Simulation summary

| Formula | Space group | Theory | Result |
|---|---|---|---|
| ordered K0.5Li0.5LuO2 | R3m | HSE06 | static dielectric constant 16.0 |
| ZrCuZn2 | Fm-3m | r²SCAN | ρ 7.78 g/cm3; ΔE vs. competing phases 110 meV per atom; cohesive energy 3.31 eV/atom; electronic DOS g(EF) 0.38 per eV per atom |